First-principles data

e + Ni(OAc)2 → OAc + Ni(OAc)+ + 2e (dissociative ionization, gas phase) | ωB97M-V//ωB97X-D3(BJ) (remark: not checked against measurements; a ground state's spin is unsure) | 0 K thermochemical threshold energy 12.16 eV
gas-phase dissociative electron attachment e⁻ + Bi(vinyl) → Bi + C2H3⁻ | PBE0-D3(BJ)//ωB97X-D3(BJ) (remark: not checked against measurements) | 0 K thermochemical threshold energy 1.65 eV
the gas-phase ion-pair formation e⁻ + Zn(MeCp) → Zn⁺ + MeCp⁻ + e⁻ | PBE0-D3(BJ)//ωB97X-D3(BJ) (remark: not checked against measurements) | 0 K thermochemical threshold energy 8.33 eV
gas-phase dissociative electron attachment e⁻ + GaMe2(SMe) → GaMe(SMe)⁻ + CH3 | CCSD(T)//ωB97X-D3(BJ) (remark: not checked against measurements) | 0 K thermochemical threshold energy 1.54 eV
gas-phase ion-pair formation e⁻ + Me2S2 → SMe⁺ + SMe⁻ + e⁻, parent molecule: dimethyl disulfide | B2GP-PLYP-D3(BJ)//ωB97X-D3(BJ) (remark: not checked against measurements) | 0 K thermochemical threshold energy 10.04 eV
gas-phase ion-pair formation e⁻ + AsH(OMe) → As(OMe)⁺ + H⁻ + e⁻ | B2GP-PLYP-D3(BJ)//ωB97X-D3(BJ) (remark: not checked against measurements) | 0 K thermochemical threshold energy 10.17 eV
gas-phase dissociative ionization e⁻ + AlMe(AsH3) → Al(AsH3) + CH3⁺ + 2 e⁻ | B2GP-PLYP-D3(BJ)//ωB97X-D3(BJ) (remark: not checked against measurements) | 0 K thermochemical threshold energy 12.62 eV
process AsOBr2(g) + e⁻ → AsBr2(g) + O⁺(g) + 2e⁻ | ωB97M-V//ωB97X-D3(BJ) (remark: not checked against measurements) | 0 K thermochemical threshold energy 17.04 eV
the gas-phase dissociative ionization e⁻ + SiMe(OMe)3 → Si(OMe)3 + CH3⁺ + 2 e⁻ | CCSD(T)//ωB97X-D3(BJ) (remark: not checked against measurements) | 0 K thermochemical threshold energy 13.96 eV
gas-phase dissociative electron attachment e⁻ + Sn(SiMe3)Cl3 → SnCl3⁻ + SiMe3 | r2SCAN-D4//ωB97X-D3(BJ) (remark: not checked against measurements) | 0 K thermochemical threshold energy -1.08 eV
gas-phase electron–GeH2(NH2) collision process yielding the GeH(NH2)⁺ fragment ion, a neutral H atom and 2 free electrons | ωB97M-V//ωB97X-D3(BJ) (remark: not checked against measurements) | 0 K thermochemical threshold energy 10.35 eV
e + InCl(NH2)2 → NH2 + InCl(NH2)+ + 2e (dissociative ionization, gas phase) | r2SCAN-D4//ωB97X-D3(BJ) (remark: not checked against measurements) | 0 K thermochemical threshold energy 10.27 eV
gas-phase dissociative ionization e⁻ + AlH2(tBu) → AlH(tBu)⁺ + H + 2 e⁻ | ωB97M-V//ωB97X-D3(BJ) (remark: not checked against measurements) | 0 K thermochemical threshold energy 9.88 eV
electron-induced fragmentation of a free In(OH) molecule into a singly charged indium cation, neutral OH and 2 outgoing electrons | PBE0-D3(BJ)//ωB97X-D3(BJ) (remark: not checked against measurements) | 0 K thermochemical threshold energy 9.70 eV
gas-phase ion-pair formation e⁻ + SiMe3(iPr) → SiMe2(iPr)⁺ + CH3⁻ + e⁻ | ωB97M-V//ωB97X-D3(BJ) (remark: not checked against measurements) | 0 K thermochemical threshold energy 9.92 eV
gas-phase dissociative electron attachment e⁻ + AlCl2(hfac) → AlCl2 + hfac⁻, hfac: hexafluoroacetylacetonato | PBE0-D3(BJ)//ωB97X-D3(BJ) (remark: not checked against measurements) | 0 K thermochemical threshold energy 1.77 eV